Calculated properties

Within HSE, W2Zn2Na2O9 (space group P-3c1) is found to have a calculated band gap of 4.33 eV.
the (100) c-Zr3N4 surface was studied in r²SCAN (remark: may be polar), where its surface energy equals 2.00 J/m2.
LiGe2N3 (space group Cmc2_1) was studied in r²SCAN, where its bulk modulus equals 136 GPa.
Within r²SCAN, Ir7W (space group Fm-3m) is found to have a density of 22.13 g/cm³, an energy above competing phases of 41 meV/atom, a cohesive energy of 7.38 eV/atom and a states at Fermi level of 0.63 per eV per atom.
Within r²SCAN, Al3Ag6Mg (space group P2_1/m) is found to have a density of 7.48 g/cm³, an energy above competing phases of 19 meV/atom, a cohesive energy of 3.05 eV/atom and a states at Fermi level of 0.26 per eV per atom.
In2AsSe (space group P4/mmm) was studied in GGA-PBEsol, where its density equals 6.85 g/cm³, its energy above competing phases equals 38 meV/atom and its states at Fermi level equals 0.23 per eV per atom.
Measurements on Al (Fm-3m) find a bulk modulus of 70 GPa (typical value). Within r²SCAN, hcp Al (space group P63/mmc) is found to have a bulk modulus of 89 GPa.
Within r²SCAN, Ag2PdLa (space group I4/mmm) is found to have an energy of formation of -0.38 eV/atom.